{"compound": "monoclinic Y6AsBi3Sb2", "space_group": "C2", "system": "uniaxially strained by -1.5% along [100]", "method": "PBEsol", "volume per atom [Å³ per atom]": 28.4}
{"compound": "monoclinic Ti3V2N4", "space_group": "C2/m", "system": "at 4 GPa", "method": "TM", "volume per atom [Å³ per atom]": 9.8}
{"compound": "Cr3Si-type triniobium aluminide", "system": "uniaxially strained by -0.5% along [001]", "method": "PET-MAD-S 1.6 (machine-learned potential)", "volume per atom [Å³ per atom]": 17.5}
{"compound": "hexagonal Sc4InSnC2", "space_group": "P-6m2", "method": "HSE06", "volume per atom [Å³ per atom]": 18.3}